- lanthanum yttrium selenide La4YSe5 (I4/m), (001) facet, 11.9 Å film: hybrid DFT (HSE06) (remark: doubtful) D(E) averaged from about 0.2 eV below to about 0.2 eV above EF 0.460 states/eV per atom